Calculated properties

PET-OMAD-S (machine-learned potential) predicts that 4H-Ge (biaxially strained by -3% in the (0001) plane) has an E$_{strain}$ of 20.03 meV/atom and an average in-plane normal stress (+ tensile, − compressive) of -4.845 GPa.